Computed values

PET-OMAD-S (machine-learned potential) gives Mo (111) (Im-3m) (6.4 Å thick film) a surface energy γ of 3.3 J/m2. Experimentally, Mo (Im-3m) has a mean surface energy of 1.96 J/m² (at melting point).
PET-OMat-S (machine-learned potential) predicts that the (110) surface of RuIrGaAl (P4mm) (8.5 Å film) has a surface energy γ of 1.8 J/m2.
MACE-MPA-0 (machine-learned potential) predicts that the (0001) surface of Ti3Al (P63/mmc) (4.6 Å film) has a surface energy γ of 1.8 J/m2.
non-SCC DFTB (tight binding) gives the (0001) surface of low quartz (SiO2) (5.5 Å thick film) a surface energy γ of 1.6 J/m2. In experiments on SiO2 (quartz, P3121), the mean surface energy is 0.78 J/m² (powder).
r²SCAN gives the (010) surface of In2SbAs (Cm) (6.7 Å film) (remark: doubtful: it includes the strain energy of another functional's geometry) a surface energy γ of 0.5 J/m2.
r2SCAN+rVV10 gives Cu2LaGe2 (100) (I4/mmm) (6.4 Å thick film) (remark: doubtful: it includes the strain energy of another functional's geometry) a surface energy γ of 1.6 J/m2.
GGA-PBEsol gives the (110) surface of B2 RuZr (Pm-3m) (11.4 Å film) a surface energy γ of 2.3 J/m2.
GGA-PBEsol gives the (010) surface of HfSiO4 (Cmmm) (16.4 Å film) (remark: doubtful: it includes the strain energy of another functional's geometry) a surface energy γ of 1.4 J/m2.
GGA-PBEsol gives Al6CuPt2 (10-10) (P-3m1) (10.8 Å thick film) (remark: doubtful: it includes the strain energy of another functional's geometry) a surface energy γ of 1.7 J/m2.
r²SCAN predicts that the (110) surface of Mo6C5 (C2/m) (8.8 Å film) has a surface energy γ of 1.8 J/m2.
GGA-PBEsol gives Co2PBr (11-20) (P-6m2) (9.8 Å thick film) (remark: doubtful: it includes the strain energy of another functional's geometry) a surface energy γ of 1.2 J/m2.
revPBE gives Pb2Mo (0001) (P6422) (7.6 Å thick film) (remark: doubtful: it includes the strain energy of another functional's geometry) a surface energy γ of 0.0 J/m2.
CHGNet 0.3.0+D3(BJ) (machine-learned potential) gives wurtzite AlP (10-10) (6.7 Å thick film) a surface energy γ of 0.7 J/m2.
PET-OMat-S (machine-learned potential) predicts that Pb2CGe (11-20) (R3m) (6.6 Å thick film) has a surface energy γ of 0.7 J/m2.
GGA-PBEsol predicts that CuCa2O2Cl2 (100) (I4/mmm) (9.6 Å thick film) has a surface energy γ of 0.9 J/m2.
PET-OMAD-S (machine-learned potential) gives the (11-20) surface of Si2CGe (R3m) (5.2 Å film) a surface energy γ of 0.9 J/m2.